First-principles data

Task: estimate the a mean-field microkinetic model on rev-vdW-DF2 (worse than guessing on published processes) result for thermal ALD of PtSi on Si-terminated PtSi(011) (axes b < a < c) from Pt(MeCp)(CH3)3, then SiH4 (doses: 10 Pa for 2 s then 100 Pa for 10 s, with 5 s purges) (remark: this model missed its lab check; growth from the precursor alone may be false; the model has no sink for the precursor's carbon, so any that stays limits growth; saturation is unsure, as dense layers rebuild the surface; no growth of PtSi, with solid SiC favoured; that may be false, as this functional puts deposition too far uphill).
Answer: net Pt deposition per ALD cycle at 200 °C 0.00 atoms/nm² and net Si deposition per ALD cycle at 200 °C 0.00 atoms/nm²